Calculated properties

| formula | symmetry | case | theory | result |
|---|---|---|---|---|
| diamond cubic Si | Fd-3m | Zn on Si's site next to interstitial H, charge -1, Cs symmetry | HSE06 at r²SCAN's lattice | bond length H-Si (at the defect, 64-site cell, one k-point) 1.502 Å |
| alpha-quartz silica | P3221 | Zr-H pair (Zr_Si–H_i), C1 geometry, q = -1 | HSE06 at r²SCAN's lattice | bond length H-Si (at the defect, 72-site cell, one k-point) 1.727 Å |
| 4H-silicon carbide | - | S-H pair (S_C–H_i), 4H structure, net charge +1, Cs-symmetric geometry | RPBE at r²SCAN's lattice | bond length H-Si (the shortest at the defect) 1.518 Å |